Computed values

When C16H14O10 [P-1] is calculated with r²SCAN+rVV10, the elastic stiffness constant C24 is 0.6 GPa, the elastic stiffness constant C25 is -2.1 GPa, the elastic stiffness constant C26 is -3.4 GPa, the elastic stiffness constant C34 is 13.4 GPa, the elastic stiffness constant C35 is -1.6 GPa and the elastic stiffness constant C36 is -7.8 GPa.

We ran r²SCAN on W2AgCaO8 [P-1] and found that its elastic stiffness constant C24 is 10.5 GPa, its elastic stiffness constant C25 is -14.9 GPa, its elastic stiffness constant C26 is -3.0 GPa, its elastic stiffness constant C34 is 12.3 GPa, its elastic stiffness constant C35 is 0.0 GPa and its elastic stiffness constant C36 is -6.3 GPa.

We ran r²SCAN+rVV10 on C2H7ClN4O4S [P-1] and found that its elastic stiffness constant C11 is 33.5 GPa, its elastic stiffness constant C12 is 21.7 GPa, its elastic stiffness constant C13 is 15.1 GPa, its elastic stiffness constant C22 is 42.4 GPa, its elastic stiffness constant C23 is 14.5 GPa and its elastic stiffness constant C33 is 15.5 GPa.

We ran r²SCAN on Co7Ge3 [C2/m] and found that its elastic stiffness constant C11 is 287 GPa, its elastic stiffness constant C12 is 164 GPa, its elastic stiffness constant C13 is 143 GPa, its elastic stiffness constant C22 is 307 GPa, its elastic stiffness constant C23 is 101 GPa and its elastic stiffness constant C33 is 307 GPa.

When GaCu4Ca2Si3 [P4mm] is calculated with r²SCAN, the elastic stiffness constant C11 is 173 GPa, the elastic stiffness constant C12 is 35.1 GPa, the elastic stiffness constant C13 is 69.2 GPa, the elastic stiffness constant C33 is 160 GPa, the elastic stiffness constant C44 is 53.0 GPa and the elastic stiffness constant C66 is 39.5 GPa.

We ran r²SCAN+U on MgNb4VO12 [P1] and found that its elastic stiffness constant C45 is -1.0 GPa, its elastic stiffness constant C46 is 5.5 GPa and its elastic stiffness constant C56 is -9.7 GPa.

We ran r²SCAN on Au3SiP7 [P21/m] and found that its elastic stiffness constant C44 is 43.1 GPa, its elastic stiffness constant C55 is 35.4 GPa, its elastic stiffness constant C66 is 68.1 GPa, its elastic stiffness constant C15 is 15.0 GPa, its elastic stiffness constant C25 is -13.3 GPa and its elastic stiffness constant C35 is 2.5 GPa.

We ran r²SCAN on PrLiO2 [P21/c] and found that its elastic stiffness constant C44 is 47.0 GPa, its elastic stiffness constant C55 is 62.0 GPa, its elastic stiffness constant C66 is 75.3 GPa, its elastic stiffness constant C15 is 28.9 GPa, its elastic stiffness constant C25 is -10.1 GPa and its elastic stiffness constant C35 is -12.9 GPa.